Calculated properties

formula, theory, remark, result
a single Ge adatom on monolayer 1T-SnS2, HSE06//r2SCAN+rVV10, the same calculation in r2SCAN+rVV10 missed its lab check on barriers; may depend on the cell and k-mesh, hopping diffusion barrier in the easiest direction 0.328 eV
single Ag adatom on Cu(111) with both in-plane lattice constants reduced by 3%, r2SCAN+rVV10, not checked against measurements, hopping diffusion barrier in the easiest direction 0.029 eV
Ni adatom on Ag(110), r2SCAN+rVV10, "this method missed its lab check on barriers; the adatom is metastable, as it's lower once it enters or rearranges the surface", hopping diffusion barrier in the easiest direction 0.289 eV; hopping diffusion barrier in the second easiest direction 1.283 eV; barrier for exchange with a surface atom 0.271 eV
one C adatom on bare c-TaN(100) (distorted), RPBE, "the same calculation in r2SCAN+rVV10 missed its lab check on barriers; the adatom is metastable, as it's lower once it enters or rearranges the surface; it may sink or react before it hops; a soft, vacancy-free slab, unlike the real crystal", hopping diffusion barrier in the easiest direction 2.299 eV; hopping diffusion barrier in the second easiest direction 2.306 eV
single Zr adatom on the bare wurtzite ZnO(101̄0) surface, r2SCAN+rVV10, "this method missed its lab check on barriers; a lower site may have been missed; the adatom is metastable, as it's lower once it enters or rearranges the surface; it may sink or react before it hops; may depend on the cell and k-mesh; assumes that the spin changes freely along the path", hopping diffusion barrier in the easiest direction 1.226 eV
single Ir adatom on diamond(111) with one H on each top C atom, HSE06//r2SCAN+rVV10, the same calculation in r2SCAN+rVV10 missed its lab check on barriers; it has partly or wholly broken a bond of the surface, hopping diffusion barrier in the easiest direction 1.540 eV
"a single Rh adatom on bare α-quartz SiO2(0001), closed by siloxane bridges", HSE06//r2SCAN+rVV10, "the same calculation in r2SCAN+rVV10 missed its lab check on barriers; the adatom is metastable, as it's lower once it enters or rearranges the surface; it may sink or react before it hops; assumes that the spin changes freely along the path; functionals disagree on its spin", hopping diffusion barrier in the easiest direction 0.027 eV; hopping diffusion barrier in the second easiest direction 0.066 eV
isolated Mn adatom on Au(111) under 3% biaxial tensile strain, RPBE, not checked against measurements, hopping diffusion barrier in the easiest direction 0.066 eV; barrier for exchange with a surface atom 0.043 eV